GGA-PBEsol predicts that cubic MgRh2Si(110) in Fm-3m, cubic (6.3 Å film) has an average DOS within approximately ±0.2 eV of the Fermi level of 0.499 states/eV per atom.
HSE gives neutral antisite gallium on the copper sublattice in rhombohedral CuGaSn2O6 in R3, rhombohedral (40-atom cell) (remark: doubtful: the average over energy may be far from the value at the Fermi level itself, and can even change the other way) an average DOS within approximately ±0.4 eV of the Fermi level of 0.002 states/eV per atom.
HSE predicts that neutral lithium in an interstitial position in cubic ThFe4P12 in Im-3, cubic (34-atom cell) has a calculated largest E_g near the Fermi energy of 0.308 eV and a calculated gap between the highest occupied and lowest unoccupied levels of 0.000 eV.
rVV10 predicts that triclinic ordered IrI0.5Br2.5 in P1, triclinic (remark: doubtful) has a hole eff. mass (directional harmonic avg.) of 2.102 mₑ.
GAM predicts that silver on the silicon site in CaF2-type NiSi2 (1 in 16) has a substitutional energy of 1.93 eV.
r²SCAN gives a neutral vacancy on the platinum sublattice (site 1 of 4) in tetragonal Ca2Pt7ZnP3 in I-4m2, tetragonal (26-atom cell) an average DOS within approximately ±0.4 eV of the Fermi level of 0.329 states/eV per atom.
r2SCAN0 predicts that neutral antisite magnesium on the zinc sublattice (site 2 of 2) in rhombohedral MgHg2Zn2S5 in R3m, rhombohedral (30-atom cell) has a calculated largest E_g near the Fermi energy of 2.688 eV and a calculated gap between the highest occupied and lowest unoccupied levels of 2.688 eV.
GGA-PBEsol predicts that scandium on the yttrium site in tetragonal Y2Pt3AlSi4 in P-4m2, tetragonal (1 in 8) has an average DOS within approximately ±0.4 eV of the Fermi level of 0.283 states/eV per atom.
r2SCAN+rVV10 gives the (100) surface of CaRhPtGa2 in P4/nmm (6.4 Å film) a WF of 4.21 eV.
GGA-PBEsol predicts that a (10-10) film of Ti3Nb3GeSi2 (about 12 Å thick (on the ordered crystal's own axes)) has an average DOS within approximately ±0.2 eV of the Fermi level of 0.869 states/eV per atom.
r2SCAN+rVV10+SOC predicts that a neutral vacancy on the antimony sublattice in tetragonal Ta2NbSb in P4_2/mmc, tetragonal (32-atom cell, from the pure elements) has an energy of formation of 5.56 eV.
GGA-PBEsol predicts that potassium on the silver site in tetragonal AgHg2BSe4 in I-4, tetragonal (1 in 4) has a substitutional energy of -0.77 eV.
r2SCAN-L predicts that a neutral vacancy on the indium sublattice (site 2 of 2) in monoclinic ordered In0.6Ga0.4P in C2, monoclinic (30-atom cell) (remark: doubtful: the moment doesn't fit the electron count, so bands are partly filled on this k-mesh) has a net spin magnetization integrated over the cell of 2.789 μB and a max. atomic spin moment m_s of 0.309 μB.
HSE12 gives monoclinic Y2Zr2O7 in C2/m, monoclinic a calculated electronic band gap of 6.47 eV.
SevenNet-l3i5 (machine-learned potential) gives monoclinic Pt2NiCu3 in C2/m, monoclinic an atomic volume of 13.0 Å3/atom.
GGA-PBEsol predicts that tetragonal WAl in P4/nmm, tetragonal has an E_form of -0.10 eV/atom.